DFT results

1. amorphous InGaZnO_x (In/Ga/Zn molar ratio 3/1/2), O atom (bonded to 1 In, 2 Ga and 1 Zn; 3.07 Å from the defect) at interstitial H (charge -1; as a hydroxyl; nearest metals Ga at 2.4 Å, In at 2.6 Å, Zn at 2.7 Å, In at 2.7 Å and In at 2.9 Å): LAK on r2SCAN geometries (remark: such values missed their lab check; a learned potential made the glass; metals trap two of the electrons, and in HSE06 such forms are almost never as stable as charge +1; includes a lasting rearrangement of the glass) quadrupole coupling C_Q of ¹⁷O 2.20 MHz
2. *SiBr₂Cl₂ → *SiBrCl₂ + *Br on t-WSi₂(112) (tetragonal phase, Si-terminated): harmonic transition-state theory on r2SCAN+rVV10//rev-vdW-DF2 (remark: the same calculation in rev-vdW-DF2 missed its lab check on barriers) log10 of the forward rate constant in s⁻¹ (200 °C) 7.6, log10 of the forward rate constant in s⁻¹ (300 °C) 8.5, log10 of the forward rate constant in s⁻¹ (400 °C) 9.1, log10 of the backward rate constant in s⁻¹ (300 °C, per site at unit coverages) -7.2, log10 of the reaction probability per collision from the gas (300 °C) -4.5
3. (101)-oriented α-cristobalite SiO₂ with a single-silanol surface concentration of 4.9 × 10¹⁴ cm⁻², surface O atom (bonded to H and Si, and to Al of the adsorbate; donating an H bond to O; level with the adsorbate-free surface's top heavy atom) beside intact adsorbed AlEt3, at a coverage of 0.61/nm²: PBEsol ΔSCF on r2SCAN+rVV10 geometries (remark: its lab check passed, but had no case like this) core-level O 1s binding energy (from the vacuum level of the adsorbate-free surface, calibrated to one measured line) 539.15 eV, core-level O 1s binding-energy shift (relative to the substrate's own line) 1.21 eV
4. gas-phase reaction Hf(OMe)3(OEt) → Hf(OH)(OMe)3 + C2H4: transition-state theory on ωB97M-V//PBE0-D3(BJ) (remark: not checked against measurements) log10 of the high-pressure rate constant in s⁻¹ (200 °C) -16.9, log10 of the high-pressure rate constant in s⁻¹ (300 °C) -11.5, log10 of the high-pressure rate constant in s⁻¹ (400 °C) -7.7
5. amorphous WO3 with 4.1 OH per nm² (a model of tungsten's native oxide), reaction O-H* + HfCl4 → O-HfCl3* + HCl at a full inhibitor layer of bis(dimethylamino)dimethylsilane (bound by SiMe2(NMe2)2 + 2 H* → SiC4H13N* + C2H7N; 2.0 per nm²), less one molecule per cell,, 1.46 nm² cell, gas at 10 Pa: transition-state theory on rev-vdW-DF2//r2SCAN+rVV10 (remark: not checked against measurements; one patch of a glass that a learned potential made; with estimated vibrations) Arrhenius activation energy of desorption of the gaseous product (250 °C) 0.37 eV, log10 of the rate constant of desorption of the gaseous product in s⁻¹ (250 °C) 12.3
6. an isolated pair of neutral Na and Br atoms, lowest electronic state found, head-on collision, by centre-of-mass energy: scalar-relativistic ωB97M-V (remark: not checked against measurements) distance of closest approach (at 1000 eV) 0.460 Å, distance of closest approach (at 3000 eV) 0.3026 Å
7. amorphous In-Ga-Zn oxide (In:Ga:Zn = 1:3:2), O atom (bonded to 2 In and 1 Ga at 1.90 to 2.22 Å), defect-free, quenched sample 2: LAK on r2SCAN geometries (remark: such values missed their lab check; a learned potential made the glass) quadrupole coupling C_Q of ¹⁷O 4.72 MHz
8. tetragonal titanium trialuminide in I4/mmm, no. 139, vacancy-mediated Ti self-diffusion jump, D0_22 (tI8) polymorph, migration path of 3.83 Å, initial-to-final site vector (0, -1, 0) in crystal coordinates: r2SCAN (remark: not checked against measurements; another atom leaves its site on the way) energy barrier 5.79 eV
9. unimolecular decomposition TiF₃(OH)⁻ → F + TiF₂(OH)⁻ in vacuum: ωB97M-V//ωB97X-D3(BJ) (remark: not checked against measurements) dissociation energy at 0 K 6.26 eV
10. (2×2) phase of fcc-site O on Ir(111) at 1/4 ML coverage, surface Ir atom (bonded to 9 Ir, and to C of the adsorbate; 1.0 Å below the adsorbate-free surface's top heavy atom) beside intact adsorbed Mo(CO)6, at a coverage of 0.98/nm²: PBEsol ΔSCF on r2SCAN+rVV10 geometries (remark: its lab check passed, but had no case like this; partly dissociated, with a bond stretched by over 18%; at best metastable, as a reacted form is lower; a bond of the surface opens) core-level Ir 4f7/2 binding energy (from the Fermi level, calibrated to one measured line) 61.12 eV, core-level Ir 4f7/2 binding-energy shift (relative to the substrate's own line) 0.31 eV
11. tetragonal polymorph of Hf₀.₂₅Zr₀.₇₅O₂ (P42/nmc) with cerium replacing 6.25% of the host cations, fully relaxed, single Zr₂₃Hf₇Ce₂O₆₄ SQS: r2SCAN (remark: the same calculation in r2SCAN+rVV10 missed its lab check) energy relative to the polar Pca21 phase 32.0 meV per formula unit
12. amorphous InGaZnO₄ with a low mass density of 4.75 g cm⁻³, O atom (bonded to 1 In, 1 Ga and 2 Zn at 1.90 to 2.48 Å), quenched sample no. 2, free of defects: r2SCAN (remark: such values missed their lab check; a learned potential made the glass) quadrupole coupling C_Q of ¹⁷O 2.98 MHz, field-gradient asymmetry η 0.71
13. reaction Ru(C₂H₅)* + O* → Ru(CH₃CH)* + OH* on the Ru(101̄1) surface: harmonic transition-state theory on RPBE//rev-vdW-DF2 (remark: the barrier may be too low, as DFT didn't follow the whole path) log10 of the forward rate constant in s⁻¹ (200 °C, per site at unit coverages) -3.9, log10 of the forward rate constant in s⁻¹ (300 °C, per site at unit coverages) -1.0, log10 of the forward rate constant in s⁻¹ (400 °C, per site at unit coverages) 1.0, log10 of the backward rate constant in s⁻¹ (300 °C, per site at unit coverages) 6.6
14. vacancy of Te beside a vacancy of Te across the layer in free-standing monolayer 2H-WTe2: HSE06 (remark: the defect holds the carrier little better than the perfect sheet does; such values missed their lab check) transition level above valence band (-1/-2) 1.80 eV, transition level below conduction band (-1/-2) -0.28 eV, transition level relative to the vacuum level (-1/-2) -3.19 eV
15. [Co(C₂H₇NO)₂(H₂O)₂]²⁺ in aqueous solution, octahedral, quartet, ligand bound by 2 alcohol OH and 2 amine N, protonated at coordinated alcohol O ×2; ligand, in any protonation state: ethanolamine: ωB97M-V/SMD//B3LYP-D4 with no outer waters intrinsic atomic orbital charge on Co 1.38 e, mean intrinsic atomic orbital charge per ethanolamine ligand 0.22 e, mean intrinsic atomic orbital charge per water ligand 0.09 e, intrinsic atomic orbital charge on the most positive H 0.435 e, spin population on Co 2.77
16. pristine Mo(110) surface, reaction SiH2* → SiH* + H* (further dissociation; following SiH4 → SiH3* + H* and then SiH3* → SiH2* + H*; the grafted Si is bonded to four Mo of the surface), lateral cell area of 1.12 nm²: rev-vdW-DF2//r2SCAN+rVV10 (remark: not checked against measurements) reaction energy -0.17 eV, reaction energy (to the product, at the best site found) -0.39 eV